According to EAM (force field), W<sub>5</sub>Ta<sub>4</sub> in C2/m, no. 12 has a cell volume per atom of 16.7 Å³/atom.